DFT results

According to GGA-PBEsol, $\mathrm{V_{Co}}^{×}$ in Rb$_{2}$CoNi$_{2}$S$_{4}$ (Fmmm) (36-atom supercell) has a DOS within ~0.4 eV of E$_{F}$ of 0.415 states/eV per atom, an electron spin polarization in an energy window around E$_{F}$ of -49.88 %, a net spin magnetic moment per cell of 4.993 μ_B and a highest spin moment of any atom of 1.049 μ_B.
According to r2SCAN+rVV10+SOC, Sr$_{8}$Ag (I4/mmm) has a DOS within ~0.2 eV of E$_{F}$ of 1.046 states/eV per atom.
At the optB88-vdW level, BaPt$_{4}$Si$_{4}$(001) (I4/m) (film 9.2 angstroms in thickness) shows a DOS within ~0.2 eV of E$_{F}$ of 0.366 states/eV per atom.
At the EAM (force field) level, beta-TiCu$_{3}$(100) (film 4.3 angstroms in thickness) shows a surface energy γ of 1.5 J m⁻².
At the r2SCAN+rVV10 level, $\mathrm{Sc_{Y}}^{×}$ in YSc$_{2}$Pd$_{4}$In (R-3m) (vs. pure elements, 32 atoms/cell) (remark: doubtful: it includes the strain energy of another functional's geometry) shows a defect formation enthalpy ΔH$_{f}$ of -0.2 eV.
According to MS1, Na substituting for Ba (site 2 of 2) in Ba3HfSn2O9 (P-3m1) (1 in 9) has a highest spin moment of any atom of 0.041 μ_B.
According to DFT-LDA, Ag$_{2}$PdO$_{2}$(010) (Immm) (film 9.0 angstroms in thickness) has a calculated energy gap of 0.0 eV.
According to GGA-PBEsol, MgIrAgIn(110) (F-43m) (film 4.6 angstroms in thickness) has a surface energy γ of 1.1 J m⁻².
According to GGA-PBEsol, Mg$_{4}$Pd$_{2}$Ag$_{3}$(10-10) (P-3m1) (film 3.9 angstroms in thickness) (remark: doubtful) has a WF of 3.6 eV.
Experimentally, ZnTe (F-43m) has an ionisation energy of 5.79 eV. At the r²SCAN level, ZnTe(11-20) (P6$_{4}$22) (film 9.2 angstroms in thickness) shows an ionization energy of 4.9 eV.
According to optB86b-vdW, SnClBr (Pnma) has a calculated largest energy gap near the Fermi level of 2.576 eV and a calculated E$_{LUMO}$ − E$_{HOMO}$ of 2.576 eV.
According to GGA-PBEsol, HgSnS(010) (P2$_{1}$/m) (film 6.0 angstroms in thickness) (remark: doubtful) has an E$_{vac}$ − E$_{CBM}$ of 4.1 eV.
At the r²SCAN level, Sb substituting for As (site 2 of 6) in In7PAs6 (P1) (1 in 12) shows a substitutional energy of 0.5 eV.
At the DFT-LDA level, the (010) surface of CaBiO2Cl (P21/m) (6.1 Å film) shows a calculated E$_{g}$ (direct) of 3.196 eV.
At the r2SCAN+D4 level, AuAg (P-3m1) (remark: doubtful) shows a DOS within ~0.4 eV of E$_{F}$ of 0.322 states/eV per atom.
At the HSE level, $\mathrm{Al_{Si}}$ (site 2 of 2) in CaZrMn$_{4}$Si$_{4}$ (P4/mmm) (substitution level 1/16) shows a DOS within ~0.4 eV of E$_{F}$ of 0.281 states/eV per atom, a net spin magnetic moment per cell of 61.56 μ_B and a highest spin moment of any atom of 4.063 μ_B.
At the r2SCAN+D3(BJ) level, $\mathrm{V_{Zr}}^{×}$ (site 2 of 3) in Zr$_{5}$S$_{8}$ (R-3m) (26-atom host supercell, Zr-rich regime) shows a defect formation enthalpy ΔH$_{f}$ of 2.8 eV.
According to HSE12s, HfZrTaS$_{6}$ (P312) has a calculated energy gap of 0.0 eV.
According to mBEEF, TiWMo4Cr2C8 (Fmm2) (remark: doubtful: it includes the strain energy of another functional's geometry) has a ΔH$_{mix}$ relative to WMo$_{2}$CrC$_{4}$ (Pmm2) and TiMo$_{2}$CrC$_{4}$ (Pmm2) of 8.187 meV/atom.
According to MACE-MPA-0 (machine-learned potential), the (111) surface of Hf6Zr2N (Fm-3m) (20.6 Å film) has a surface energy γ of 1.5 J m⁻².
At the r²SCAN level, a nanosheet of ScSiSe$_{3}$ (R-3) (1-layer) (remark: doubtful) shows an orientationally averaged effective hole mass (harmonic average) of 0.321 mₑ.
According to PET-OMAD-S (machine-learned potential), Zn2Al3 (P-3m1) has a c$_{44}$ of 1.63 GPa and a Poisson's ratio (Voigt–Reuss–Hill average) of 0.451.
At the DFT-LDA level, a neutral B interstitial in LaAg5 (F-43m) (24-atom cell, La-rich) (remark: doubtful: it includes the strain energy of another functional's geometry) shows a defect formation enthalpy ΔH$_{f}$ of 1.6 eV.
At the GGA-PBEsol level, Ti$_{6}$ZnTe$_{2}$(10-10) (P-62m) (film 6.1 angstroms in thickness) shows a DOS within ~0.2 eV of E$_{F}$ of 1.768 states/eV per atom.